DFT results

Compound, System, Functional, Remark, ΔE_mix vs. isostructural 2D SnHfO3 and 2D GeHfO3 [meV/atom]
SnGeHf2O6, 2D sheet, r²SCAN, doubtful: the cell and its end members may not have kept one structure, -0.718